Calculated properties

| Compound | Symmetry | System | experiment | Theory | Remark | Electron affinity [eV] |
|---|---|---|---|---|---|---|
| K₂Te₃ | Pnma, No. 62 | (210) facet, KTe-terminated, with Te beneath, from the bulk band edges | - | HSE06 | - | 3.0 |
| Bi6MgNb3O18 | P1 | (100) surface, ending in O over O, Bi and MgO2, from the bulk band edges | - | HSE06 | - | 6.0 |
| BiIrS | P213 | (100) surface, ending in BiS over Ir, from the bulk band edges | - | HSE06 | - | 3.8 |
| Sr₂Mn₃H₂P₄O₁₆ | P2₁/c, No. 14 | (101̄) facet, O-terminated, with O and Sr beneath, from the bulk band edges | - | r2SCAN+U | - | 2.4 |
| C₁₀H₁₂Br₁₀S₈ | P1̄, No. 2 | (121) facet, H-terminated, with H and C₃H₂S₄Br₄ beneath, from the bulk band edges | - | HSE06 | - | 3.9 |
| GaCuTeSe | Cc, No. 9 | (111̄) facet, Cu-terminated, with Se beneath, from the bulk band edges | - | HSE06 | - | 3.9 |
| Al2SbAs | P-4m2 | (100) surface, ending in AlAs over AlSb, from the bulk band edges | - | HSE06 | - | 3.9 |
| Ni3Fe4(PO4)6 | P-1 | (010) surface, ending in half a plane of O over half a plane of O and FeO, from the bulk band edges | - | HSE06 | - | 4.9 |
| ordered AgAlTe₀.₅Se₁.₅ | C2, No. 5 | (001) facet, Se-terminated, with Al beneath, from the bulk band edges | - | HSE06 | - | 4.1 |
| Ti₂MnO₄ | I4₁/a, No. 88 | (001) facet, Mn-terminated, with 2 O beneath, from the bulk band edges | - | r2SCAN+U | - | 3.6 |
| CoCaBaN₂ | C2/m, No. 12 | (100) facet, N-terminated, with Ba beneath, from the bulk band edges | - | HSE06 | The ionisation energy lies outside the usual range, so it may be wrong | 0.9 |
| TeSe₂ | C2/m, No. 12 | (001) facet, terminated by half a plane of Te, with Se beneath, from the bulk band edges | - | r2SCAN+rVV10 | - | 3.8 |
| Magnéli phase Ti₆O₁₁ | - | (010) facet, O-terminated, with TiO beneath, from the bulk band edges | - | HSE06 | - | 3.3 |
| MgAg₂GeO₄ | I4̄, No. 82 | (100) facet, O-terminated, with O and Ag₂MgGe beneath, from the bulk band edges | - | r2SCAN | - | 5.8 |
| RhSrTeO₆ | P312, No. 149 | (101̄0) facet, terminated by half a plane of SrO₂, with Te beneath, from the bulk band edges | - | HSE06 | - | 4.0 |
| C₁₆H₂₆Cu₂N₄O₁₂ | P1̄, No. 2 | (001) facet, terminated by H (out of H₂O), with CN and CH₃ beneath, from the bulk band edges | - | HSE06 | - | 3.5 |
| Y₂BaSi₂O₇F₂ | P1̄, No. 2 | (001) facet, Y-terminated, with F beneath, from the bulk band edges | - | r2SCAN | - | 0.3 |
| double perovskite Ba2ScNbO6 | Fm-3m | (100) surface, ending in ScNbO4 over Ba2O2, from the bulk band edges | - | r2SCAN | - | 3.0 |
| GaCuSeS | Cc, No. 9 | (111̄) facet, Cu-terminated, with S beneath, from the bulk band edges | - | r2SCAN | - | 4.3 |
| Cs2ZnBr4 | Pnma | (001) surface, ending in Cs over 2 Br, from the bulk band edges | - | HSE06 | - | 1.5 |
| LaSb₅O₁₂ | R3̄m, No. 166 | (011̄2) facet, terminated by 2 O, with LaSb beneath, from the bulk band edges | - | HSE06 | - | 2.8 |
| Cs2PdBi2 | Cmcm | (110) surface, ending in Cs over Bi and Cs, from the bulk band edges | - | r2SCAN+rVV10 | - | 1.8 |
| ScNbCo2Bi2 | Pmn21 | (100) surface, ending in ScNbCo2Bi2 over ScNbCo2Bi2, from the bulk band edges | - | HSE06 | - | 3.2 |
| In₂MgN₂ | R3̄m, No. 166 | (101̄1) facet, In-terminated, with N beneath, from the bulk band edges | - | HSE06 | - | 3.4 |
| MgSnAsP | Cc | (010) surface, ending in SnAsP over Mg, from the bulk band edges | - | HSE06 | - | 4.0 |
| wurtzite-derived MoZn₃N₄ | - | (001) facet, N-terminated, with Zn₃Mo beneath, from the bulk band edges | - | r2SCAN | - | 4.8 |
| ZnSe₂O₅ | Pbcn, No. 60 | (001) facet, Se-terminated, with O beneath, from the bulk band edges | - | HSE06 | - | 2.2 |
| orthorhombic HfSrO₃ | Pnma, No. 62 | (010) facet, SrO-terminated, with O beneath, from the bulk band edges | - | r2SCAN | - | -0.4 |
| Na₂KP₃O₉ | P1̄, No. 2 | (010) facet, terminated by half a plane of O, with K, half a plane of O and P beneath, from the bulk band edges | - | r2SCAN | - | 1.5 |
| MgZnO2 | Pmc21 | (110) surface, ending in MgZnO2 over MgZnO2, from the bulk band edges | - | HSE06 | - | 3.0 |
| cubic Y2O3 | Ia-3 | (111) surface, ending in 3 O over 3 O and 3 O, from the bulk band edges | Y2O3 (Ia-3): electron affinity = 1.84 eV | HSE06 | - | 1.2 |
| YF₃ | P3̄c1, No. 165 | (101̄0) facet, F-terminated, with YF, F and F beneath, from the bulk band edges | - | HSE06 | - | -0.6 |